Calculated properties

According to r²SCAN, SmRh₂Ge₂ [I4/mmm] has an E_f of -1.0 eV atom⁻¹.
According to r²SCAN, Yb₄SiTe₂ [I4̄2d] has an E_f of -1.2 eV atom⁻¹.